DFT results

With r²SCAN, we obtain for Ga₂In₂N₃As (space group No. 156) (+1.6% axial strain along [0001] at fixed cross-section) a mean distance to the nearest neighbour of 2.080 Å, a shortest distance from N to its first shell of neighbours of 1.946 Å and a longest distance from N to its first shell of neighbours of 2.199 Å. Calculations on PdY₄O₇ (space group No. 12) (at the lattice parameters of La₄PdO₇) with GGA-PBEsol yield a mean distance to the nearest neighbour of 2.171 Å and a mean distance from the Y site to its first shell of neighbours of 2.549 Å. Calculations on Zr2FeIr2CoAl2 (space group P-4m2) (on the lattice of Ti2FeIr2CoAl2) with GGA-PBEsol yield a mean distance to the nearest neighbour of 2.570 Å and a mean distance from the Zr site to its 8 nearest neighbours of 2.570 Å. With r²SCAN, we obtain for V3Cr3Ge2 (space group Pmm2) (+3% shear strain between [010] and [001]) a mean distance to the nearest neighbour of 2.369 Å, a shortest distance from V to its first shell of neighbours of 2.305 Å and a longest distance from V to its first shell of neighbours of 2.877 Å. With r²SCAN, we obtain for BiTiPb₂Se₆ (space group No. 148) (-3% biaxial strain in (0001), no Poisson relaxation) a mean distance to the nearest neighbour of 2.647 Å, a shortest distance from Ti to its first shell of neighbours of 2.533 Å and a longest distance from Ti to its first shell of neighbours of 2.533 Å. Calculations on Pt₆CrTa (space group No. 187) with r²SCAN (remark: doubtful: two programs disagree under PBEsol) yield a mean distance to the nearest neighbour of 2.778 Å and a lattice constant a of 5.564 Å. Calculations on Cd₂OTe (space group No. 122) (+1.5% biaxial strain in (100), no Poisson relaxation) with r²SCAN yield a mean distance to the nearest neighbour of 2.406 Å, a shortest distance from Cd to its first shell of neighbours of 2.251 Å and a longest distance from Cd to its first shell of neighbours of 2.254 Å. Calculations on PbSnV₆ (space group No. 200) (at the lattice parameters of V₆AlSn) with r²SCAN yield a mean distance to the nearest neighbour of 2.475 Å and a mean distance from the Pb site to its 12 nearest neighbours of 2.725 Å. Calculations on RuSc₆Se₂ (space group No. 189) (at the lattice parameters of Sc₆RuTe₂) with r²SCAN yield a mean distance to the nearest neighbour of 2.874 Å and a mean distance from the Se site to its 9 nearest neighbours of 3.041 Å. Calculations on Zr₅Te₄ (space group No. 87) (-4.5% biaxial strain in (001), no Poisson relaxation) with r²SCAN yield a mean distance to the nearest neighbour of 2.882 Å, a shortest distance from Zr to its first shell of neighbours of 2.864 Å and a longest distance from Zr to its first shell of neighbours of 3.092 Å. Calculations on NiCuO6 (space group R-3) (on the lattice of NiCuF6) with r²SCAN yield a mean distance to the nearest neighbour of 1.880 Å and a mean distance from the O site to its 2 nearest neighbours of 1.910 Å. With r²SCAN, we obtain for Hf3Au (space group P4/mmm) (remark: doubtful) a mean distance to the nearest neighbour of 2.994 Å and a lattice constant c of 8.120 Å. Calculations on TiMnFePt (space group F-43m) (+2.25% biaxial strain in the (001) plane, other dimensions held) with GGA-PBEsol yield a mean distance to the nearest neighbour of 2.631 Å, a shortest distance from Pt to its first shell of neighbours of 2.631 Å and a longest distance from Pt to its first shell of neighbours of 2.631 Å. Calculations on Nb₂CaSrO₆ (space group No. 31) (+2.25% axial strain along [010] at fixed cross-section) with r²SCAN yield a mean distance to the nearest neighbour of 2.135 Å, a shortest distance from Sr to its first shell of neighbours of 2.560 Å and a longest distance from Sr to its first shell of neighbours of 2.792 Å. With GGA-PBEsol, we obtain for GeSe₂ (space group No. 122) (at the lattice parameters of GeS₂) a mean distance to the nearest neighbour of 2.352 Å and a mean distance from the Se site to its 2 nearest neighbours of 2.352 Å. With GGA-PBEsol, we obtain for Hg₂Zn₂SeTe₃ (space group No. 156) (at the lattice parameters of Cd₂Hg₂SeTe₃) a mean distance to the nearest neighbour of 2.728 Å and a mean distance from the Zn site to its 4 nearest neighbours of 2.742 Å.